First-principles data

1. Ru3Rh (Pm-3m, no. 221): HSE06 hybrid DFT (remark: doubtful: it includes the strain energy of another functional's geometry) mixing energy relative to Rh and Ru in the Fm-3m structure -3.974 meV per atom